First-principles data

Formula, Symmetry, System, Theory, Remark, Highest optical phonon frequency at Γ [cm^-1]
Y4HfZrN6, C2/m, -2.4% biaxial strain in the (001) plane, PET-MAD-S 1.6 (machine-learned potential), without LO-TO splitting, 573